Calculated properties

Formula & System & Functional & Remark & Result \\
\hline
β-Si3N4(0001) with 6.0 NH2 and 6.0 NH per nm² & reaction N-Zr(NH2)2(NMe2)* + NH3 → N-Zr(NH2)3* + HNMe2 (co-reactant's ligand exchange; following N-H* + Zr(NMe2)4 → N-Zr(NMe2)3* + HNMe2 and then N-Zr(NMe2)3* + NH3 → N-Zr(NH2)(NMe2)2* + HNMe2 and then N-Zr(NH2)(NMe2)2* + NH3 → N-Zr(NH2)2(NMe2)* + HNMe2; the grafted Zr is bonded to one N, one NH and one NH2 of the surface), 1.50 nm² cell & rev-vdW-DF2//r2SCAN+rVV10 & r2SCAN+rVV10 missed its lab check on barriers & ΔE‡ relative to the adsorbed reactants 0.84 eV; TS energy relative to isolated reactants 0.16 eV; reverse activation energy relative to the adsorbed products 0.38 eV; effective barrier with desorption included (largest climb from any state to a later one along the reaction path) 0.92 eV \\
Ge(110) with a monolayer of H (one on each outermost Ge atom) & etch step (*Ge)(*GeH)GeF2 + HF(g) → (*GeH)GeF3 + *GeH (HF breaking the Ge-Ge back bond; once the site has reacted with 1 HF), periodic slab with a lateral area of 1.36 nm² & rev-vdW-DF2//r2SCAN+rVV10 & r2SCAN+rVV10 missed its lab check on barriers; a higher saddle may lie on the way & reaction barrier measured from the adsorbed initial state 1.42 eV; TS energy relative to isolated reactants 1.05 eV; E$_{a}$,rev 1.53 eV \\
amorphous SiO$_{2}$ with 4.1×10¹⁴ OH/cm² & reaction O-H* + O-Fe(iPr-amd)* → (O)2Fe* + HiPr-amd (later ligand exchange; following O-H* + Fe(iPr-amd)2 → O-Fe(iPr-amd)* + HiPr-amd; the grafted Fe is bonded to one O of the surface; iPr-amd = N,N'-diisopropylacetamidinato), 1.45 nm² slab cell & r2SCAN+rVV10 & this method missed its lab check on barriers; a lower path may exist; may be largely strain; one patch of a glass that a learned potential made & activation energy 0.25 eV; reverse activation energy from the adsorbed products 1.13 eV; overall reaction barrier, maximum energy rise from any state to a subsequent state, including product desorption 2.35 eV \\
adsorbate-free GaAs(110) & etch step *GaF + F2(g) → *GaF-F + F (on 1 As), where F is shared with Ga (F2 splitting its F-F bond; once the site has reacted with 1 F2), periodic slab with a lateral area of 1.35 nm² & r2SCAN+rVV10 & not checked against measurements; a barrierless path may exist; a higher saddle may lie on the way; a lower path may exist; the molecule first splits at other atoms; the saddle covers only a later part of the step & activation energy barrier with the start of the path taken as zero 0.37 eV; TS energy relative to isolated reactants -5.41 eV \\
anatase TiO$_{2}$(101) without adsorbates & reaction Zr(NMe2)4 → Zr(NMe2)3* + NMe2* (dissociative adsorption), periodic cell with a 1.16 nm² cross section & RPBE//r2SCAN+rVV10 & r2SCAN+rVV10 missed its lab check on barriers; a higher saddle may lie on the way; crowded by its periodic images; the saddle covers only a later part of the step & ΔE‡ relative to the adsorbed reactants 0.20 eV; TS energy relative to isolated reactants 0.60 eV; overall activation energy (maximum energy increase from any state to any later state) 0.60 eV \\
hydroxylated monoclinic HfO2(001), with 7.6 bridging OH per nm² & reaction O-H* + (O)2SiCl2* → (O)3SiCl* + HCl (later ligand exchange; following O-H* + SiCl4 → O-SiCl3* + HCl and then O-H* + O-SiCl3* → (O)2SiCl2* + HCl; the grafted Si is bonded to three O of the surface), 1.06 nm² cell & r2SCAN+rVV10 & this method missed its lab check on barriers; the products lie above the transition state; the saddle covers only part of the step; the saddle may be that of another motion & activation energy 1.42 eV; effective barrier with desorption included (largest climb from any state to a later one along the reaction path) 2.26 eV \\
amorphous-phase ZrF$_{4}$ & ligand transfer F* + TiCl4 → Cl* + TiFCl3, which hands Cl to a top Zr atom (originally bonded to 6 F), lateral cell area of 1.39 nm² & ωB97M-V//r2SCAN+rVV10 & r2SCAN+rVV10 missed its lab check on barriers; a higher saddle may lie on the way; one site of one small amorphous model & reaction barrier with respect to the adsorbed reactant 0.00 eV; transition state energy with respect to the separated reactants -0.54 eV; reverse activation energy from the adsorbed products 0.07 eV; overall activation energy with desorption included, taken as the largest climb from any state to a later one 0.65 eV \\
otherwise H-covered 3C-SiC(001)-2×1 & reaction H(g) + NH2* → NH* + H2(g) (abstraction by a radical) at a surface Si atom, a neighbouring Si bears H, 1.52 nm² cell & RPBE//r2SCAN+rVV10 & r2SCAN+rVV10 missed its lab check on barriers; an electron probably moves on adsorption; the surface has already gained unpaired spins & activation energy with respect to the adsorbed reactant 0.92 eV \\